DFT results

- α-cristobalite SiO2(101) slab bearing 4.9 single silanols (≡Si-OH) per square nanometer of surface, band of the Hf-N stretch of N bonded to two C and Hf (mixed with the rock of CH3 bonded to N; symmetric N-C stretch of CH3 bonded to N; one mode per cell) at the reacting site after the step O-Hf(C5H5)(NMe2)2* → O-HfH(C5H5)(NMe2)* + MeN=CH2 (earlier: HfCp(NMe2)3 binds at O-H and loses NMe2 as HNMe2), 1.6 nm² supercell: rev-vdW-DF2 (remark: not checked against measurements; the product may have lower forms) surface-normal component of the infrared intensity per cell 2.2 km/mol